MACE-MPA-0 (machine-learned potential) gives Al$_{4}$Ga$_{4}$CoGd$_{2}$ in P4/mmm, #123 (+2.4% shear strain between [110] and [001]) a strain-induced change in total energy of 1.985 meV per atom and a shear stress τ of 1.448 GPa.
CHGNet 0.3.0 (machine-learned potential) gives Al$_{2}$Ti$_{5}$C$_{3}$ in R$\bar{3}$m, #166 (+1% uniaxial strain along [1-100]) a strain-induced change in total energy of 0.510 meV per atom and a uniaxial stress (tension positive) of 1.211 GPa.
r2SCAN gives SnTiBa$_{2}$O$_{6}$ in Pmm2, #25 (+1.6% uniaxial strain along [001]) a strain-induced change in total energy of 1.564 meV per atom and a uniaxial stress (tension positive) of 2.528 GPa.
PBE+D3(BJ) predicts that Pt$_{2}$SnS$_{6}$ in P$\bar{3}$m1, #164 (+1% biaxial strain in the (0001) plane) has a strain-induced change in total energy of 2.316 meV per atom and an avg. in-plane stress (+ = tension) of 1.957 GPa.